First-principles data

Q: What does rVV10 give for GeBi4Te7 (space group P-3m1) (at 4 GPa) (remark: without LO-TO splitting)?
A: The top zone-centre optical mode is 152 1/cm.

Task: estimate the DFT (PBEsol) result for ScAl3N4 (space group P3m1) (remark: without LO-TO splitting).
Answer: top zone-centre optical mode 795 1/cm

Task: estimate the DFT (PBEsol) result for TaAu (space group P4/mmm) (on the lattice of AuCu) (remark: without LO-TO splitting).
Answer: top zone-centre optical mode 226 1/cm

Task: estimate the DFT (PBEsol) result for Sc2InN3 (space group P4/mmm) (+3% uniaxial strain along [001]) (remark: without LO-TO splitting).
Answer: top zone-centre optical mode 578 1/cm